Calculated properties

Experimentally, unstrained Pd2Si (P-62m) has a band gap of 0 eV (a metal, no gap).
Task: estimate the HISS result for Pd2Si (space group P-62m) (+1% biaxial strain in the (10-10) plane).
Answer: computed band gap 0.0 eV